| formula | symmetry | system | method | remark | result |
|---|---|---|---|---|---|
| Si₀.₅Ge₀.₅(100)-(2×1), with one Cl on each dimer atom | - | etch step (*Ge)(*Si)GeCl2 + Cl(g) → (*Ge)GeCl3 + *Si• (Cl• breaking the Ge-Si back bond, from the Ge side; once the site has reacted with 1 Cl2), at a site where one Ge atom starts bonded to Cl at 2.18, Cl at 2.27, Si at 2.44, Ge at 2.53 Å, 1.22 nm² cell | r2SCAN+rVV10 | includes the strain of a crowded layer; one random arrangement of the alloy; the path was followed in a higher electronic state | product-state length of the new Ge-Cl bond 2.17 Å |
| single Na atom adsorbed on Mo(110) | - | - | transition-state theory on r2SCAN+rVV10 | this method missed its lab check on barriers; only a scale, as the barrier is under 3 kT | rate constant k_hop(25 °C) per path, easiest direction 3.1e+11 s⁻¹; rate constant k_hop(100 °C) per path, easiest direction 4.1e+11 s⁻¹; rate constant k_hop(250 °C) per path, easiest direction 5.5e+11 s⁻¹; rate constant k_hop(400 °C) per path, easiest direction 6.5e+11 s⁻¹ |
| SbBr₃ as a crystalline solid | - | molecular solid crystallizing in Pnma with 4 formula units in the primitive cell | PBE0-D4//rev-vdW-DF2 | the same calculation in rev-vdW-DF2 missed its lab check on differences between like compounds | energy of sublimation in the static-lattice approximation 88.9 kJ/mol; molar sublimation enthalpy Δ_subH_m(298 K) 84.1 kJ/mol; DFT-D4 dispersion term in the electronic sublimation energy 87.7 kJ/mol |
| isolated Pb atom on defective free-standing ML 1H-MoTe₂ (one V_Te, upper Te sublayer) | - | - | RPBE on r2SCAN+rVV10 geometries | the same calculation in r2SCAN+rVV10 missed its lab check | binding energy at the most stable site, relative to the free atom (positive = bound) 2.67 eV; saddle-point energy for passing through, measured from the free-atom limit 1.06 eV; ΔE_min (ref. adatom on pristine sheet) -2.02 eV; saddle-point energy for permeation through the sheet, relative to an adatom on the pristine sheet 1.72 eV |
| IrSi | Pnma | (100) surface, MnP-type structure, axes b < a < c, 16.6 Å slab, relaxed in the 1×1 cell, cut between atomic planes 0.76 Å apart, with Si outermost on both sides, for the Si atom 1.79 Å below the outermost atom | r2SCAN meta-GGA | - | atomic displacement along the outward surface normal from the bulk-truncated position 0.00 Å; lateral atomic relaxation from the bulk-truncated position 0.00 Å; Bader effective charge Q 1.46 e; shortest silicon-iridium distance 2.345 Å |
| 3C-silicon carbide | F-43m, no. 216 | Co dopant on a Si site, 3C polytype, charge -1, spin 2, about D2d symmetry, nucleus: Co with 4 C at 1.99 Å, part of the defect and with the most spin | r2SCAN on HSE06 geometries | transition-metal guests' couplings missed their lab check; the orbital term is left out, and may be large; in a test radical the isotropic part was over 25% off the all-electron value | isotropic hyperfine coupling constant of ⁵⁹Co -62.8 MHz; b(⁵⁹Co) (defined by A_∥ = a + 2b) 36.6 MHz |
| hydroxylated bixbyite In2O3(111), with 3.4 bridging OH per nm² | - | N atom (in H3N2; bonded to H and N, and to 2 In of the surface) of the adsorbed product of the step OH* + N2H4 → NHNH2* + H2O, coverage 0.56 per nm² | r2SCAN ΔSCF on r2SCAN+rVV10 geometries | the product may have lower forms | N 1s binding energy (referenced to the vacuum level of the adsorbate-free surface, calibrated to one measured line) 403.30 eV |
| C | Fd-3m | Y on C's site, net spin 1 μB at charge +2 and 0 μB at charge +1 | DD-r2SCAN | may be a broken-symmetry spin state; the spin is unsure | ε(+2/+1) − E_v 0.39 eV; E_c − ε(+2/+1) 5.19 eV |
| SiO₂(101) (α-cristobalite, single SiOH: 4.9 nm⁻²) | - | C atom (in C10H10Y; bonded to H, 2 C and Y; one of 10 alike) of the adsorbed product of the step O-H* + YCp3 → O-Y(C5H5)2* + CpH, 0.61 nm⁻² coverage | HSE06 ΔSCF on r2SCAN+rVV10 geometries | its lab check passed, but had no case like this; the product may have lower forms | C 1s binding energy (referenced to the vacuum level of the adsorbate-free surface, calibrated to one measured line) 289.40 eV |
| monoclinic zirconia | P2₁/c, no. 14 | Mg-Ta pair (Mg(Zr)–Ta(Zr)), charge 0, spin 1/2, about C1 symmetry, nucleus: O with 1 Mg at 2.18 Å and 2 Zr at 2.20 to 2.26 Å, with the most spin | PBEsol on HSE06 geometries | this charge is never the stable one | ¹⁷O A_iso -22.6 MHz; anisotropic ¹⁷O hyperfine coupling constant b (A∥ = a + 2b) -91.7 MHz; ¹⁷O NQCC -10.2 MHz; net spin within the atom's Voronoi cell 0.634 electrons |
| a-InGaZnO (In:Ga:Zn = 2:1:3) | - | O atom (bonded to 2 In and 2 Zn; 3.61 Å from the defect) at interstitial H (charge -1; as a hydroxyl; nearest metals Zn at 2.6 Å, Zn at 2.6 Å, In at 2.6 Å, In at 2.8 Å and In at 2.8 Å) | HSE06 on r2SCAN geometries | such values missed their lab check; a learned potential made the glass; it may ionize in a larger cell; metals trap two of the electrons, and in HSE06 such forms are almost never as stable as charge +1; includes a lasting rearrangement of the glass | nuclear quadrupole coupling constant C_Q of ¹⁷O -3.03 MHz |
| vapor-phase ligand metathesis of RhCl₃ with SiH₂Cl₂ giving RhHCl₂ and SiHCl₃ | - | - | ωB97M-V//ωB97X-D3(BJ) | not checked against measurements; a ground state's spin is unsure | enthalpy change from reactants to products at 298 K -118.0 kJ/mol; Gibbs free energy of reaction at 100 °C and 1 bar -122.5 kJ/mol; Gibbs free energy of reaction at 200 °C and 1 bar -123.9 kJ/mol; Gibbs free energy of reaction at 300 °C and 1 bar -125.4 kJ/mol; Gibbs free energy of reaction at 400 °C and 1 bar -127.0 kJ/mol |